DFT results

At the a thermal average over PBEsol's bands (fitted to HSE06's, with spin-orbit coupling) level, WS2 (space group P63/mmc) shows an electron conductivity mass m*_c from the HSE06 band structure of 0.471 m_e.

At the HSE level, CaGeO3 (space group R-3m) shows a net spin moment of 0.00 μB per atom.

At the r²SCAN level, InMg2AgTe4 (space group I-42m) shows a maximum directional lattice thermal conductivity at 300 K from the Boltzmann transport equation with r2SCAN of 2.89 W/m-K.

According to r²SCAN, ZnTiN2 (space group Pna21) has a static dielectric constant of 14.7.

At the r²SCAN+rVV10 level, Na3Sr3GaP4 (space group P63mc) shows a net spin moment of 0.00 μB per atom.

At the anisotropic Eliashberg theory in r²SCAN level, AlGa3Sr3 (space group Imm2) (spin-orbit: if heavy) shows an anisotropic Eliashberg T_c (r2SCAN, with any spin-orbit correction) of 1.5 K.

According to Boltzmann equation in r²SCAN, lead-tin yellow type I (SnPb2O4) (space group P42/mbc) has a coherence fraction κ_C/(κ_P + κ_C) at 300 K from r2SCAN BTE calculations of 10.66 %, a maximum-to-minimum directional phonon thermal conductivity ratio at 300 K from the r²SCAN functional of 1.77, a κ_lat along the lowest-conductivity axis (T = 300 K, r²SCAN) of 2.47 W/m-K, a r2SCAN average phonon linewidth-to-frequency ratio at 300 K of 2.4 % and a BTE-calculated mean phonon thermal conductivity κ_ph at 300 K using the r²SCAN functional of 3.11 W/m-K.

According to r²SCAN+rVV10, a (20-1)-oriented surface of Bi2In5Te (space group Cm) has a specific surface energy of 0.47 J m⁻².

At the r²SCAN with the coupling to phonons level, GaY4S3 (space group I4/mmm) shows a Sommerfeld coefficient γ (r2SCAN, SOC-corrected where applicable) of 4.96 mJ/(mol K²).

At the HSE level, ordered InAs0.25P0.75 (space group P-43m) shows an enthalpy of formation of -0.34 eV/atom.

Measurements on NbSi2 (P6222) find a resistivity of 50 μΩ cm. At the r²SCAN level, C40 NbSi2 (space group P6222) shows an intrinsic resistivity at 300 K of 30.9 μΩ·cm.

According to phonons at Γ and the response to a field (r²SCAN+rVV10), Ag2CdSnTe4 (space group I-4) (temperature: 600, bands: hse06, carriers: electrons, doping: 19) has a DC dielectric constant specified in the AMSET settings of 13.5 and an effective PO phonon energy ħω_PO of 18 meV.

According to r²SCAN, Ni6TbGe4 (space group P-6m2) has a theoretical density of 8.99 g cm⁻³, an energy above the lowest-energy combination of other phases of 7 meV per atom and a total density of states (TDOS) at E_F of 0.58 per eV per atom.

According to HSE, VSnO4 (space group Cmmm) has an enthalpy of formation of -2.10 eV/atom.

According to r²SCAN, ScHo6Se8 (space group Fm-3m) (remark: 4f moments left out) has a net spin moment of 0.00 μB per atom.

According to HSE, NbLa2KO6 (space group C2/m) has an electronic dielectric constant of 3.65, a min ω_opt(Γ) of 92 cm⁻¹ and a wavenumber of the highest vibrational mode at the Brillouin zone center with TO–LO splitting of 857 cm⁻¹.